Calculated properties

crystal, symmetry, method, result
CaMg₂Au, "Cmcm, #63", r²SCAN, ratio of absorption cross-section to particle volume for a small sphere suspended in water at wavelengths of 400 to 700 nm 21 μm²/μm³; ratio of absorption cross-section to particle volume for a small sphere suspended in water at wavelengths of 700 to 1350 nm 4.3 μm²/μm³
VS₃O₉, "Cc, #9", r2SCAN+U, stiffness matrix element C44 15.6 GPa; stiffness matrix element C55 22.3 GPa; stiffness matrix element C66 18.0 GPa; stiffness matrix element C15 2.5 GPa; stiffness matrix element C25 0.3 GPa; stiffness matrix element C35 -2.5 GPa
Cs4BiSbCl12, I41/amd, r2SCAN+rVV10, energy above the hull (EAH) 0.0 meV per atom; cohesion energy 3.08 eV atom⁻¹; density 3.83 g/cc; formation enthalpy with spin-orbit coupling -1.709 eV atom⁻¹
SrCd2Br6, C2/m, r2SCAN+rVV10 shifted to the HSE06 gap, refractive index n for 589 nm light polarised at 8° to the c axis 1.85; refractive index along the b axis at 589 nm 1.87; refractive index at 589 nm nearly normal to the bc plane 1.94
Sr₂Pt₃O₈, "R3̄m, #166", r²SCAN, modulus of elasticity in shear 41.1 GPa; elastic modulus 111 GPa; Poisson ratio 0.35; density 7.93 g/cc; B 123 GPa; universal anisotropy factor A_U 0.91
Ni₃FeSe₈, "C2/m, #12", r2SCAN+rVV10, V/N 18.4 Å3/atom
barium orthotellurate, "R3̄, #148", r²SCAN, V/N 18.7 Å3/atom
CsHgAsO₄, "P1̄, #2", r²SCAN, electron occupation of the 4p subshell per arsenic atom 1.2; VBM-referenced center of mass of the occupied As 4p partial DOS -4.40 eV; electron occupation of the 2p subshell per oxygen atom 5.0; VBM-referenced center of mass of the occupied O 2p partial DOS -2.31 eV
PbFe(TeO₃)₂, "C2/c, #15", r2SCAN+U+rVV10, electron occupation of the 6s subshell per lead atom 1.9; VBM-referenced center of mass of the occupied Pb 6s partial DOS -6.28 eV; electron occupation of the 6p subshell per lead atom 0.9; VBM-referenced center of mass of the occupied Pb 6p partial DOS -4.32 eV; electron occupation of the 3d subshell per iron atom 6.1; VBM-referenced center of mass of the occupied Fe 3d partial DOS -3.43 eV
LaB₂C₂, "I4/mcm, #140", r²SCAN, interband part of Im ε(ω) at a photon energy of 3 eV 6.2; interband part of Im ε(ω) at a photon energy of 5 eV 5.6
CaZnAs, "C2/m, #12", r²SCAN, electron effective mass at 6° from the normal to the bc plane 0.40 m_e; effective electron mass at 6° to the c direction 0.56 m_e; electron effective mass along the b axis 2.6 m_e
Cu₄AgSb, "F4̄3m, #216", r²SCAN, unscreened Drude plasma energy 4.41 eV; first (lowest) plasmon energy 14.08 eV; Q_LSP (−ε′/ε″) at 633 nm 0.89; solar-weighted absorptance of an optically thick sample 31 %; visible light transmission (VLT) through a 10 nm film 24 %; absorptive part ε_2 of the interband dielectric function averaged from 800 to 2500 nm 62
LiH₃As₂O₇, "C2/m, #12", r2SCAN shifted to the HSE06 gap, refractive index n for 589 nm light polarised at 13° to the c axis 1.66; refractive index along the b axis at 589 nm 1.67; refractive index at 589 nm for light polarized at 13° to a 1.69
MgCu₂In, "P6₃/mmc, #194", r²SCAN, 450 nm reflectance 54 %; 550 nm reflectance 72 %; 633 nm reflectance 66 %; 650 nm reflectance 64 %
Rb3Ce2MgSe6, C2/m, r2SCAN+rVV10, Ce 5d partial density of states at the Fermi level per eV per Ce atom 0.004; Ce 4f partial density of states at the Fermi level per eV per Ce atom 5.41; Se 4p partial density of states at the Fermi level per eV per Se atom 0.003
LaCuGe, "P6̄m2, #187", r²SCAN, ρλ along the worst axis 41.9 ×10⁻¹⁶ Ω m²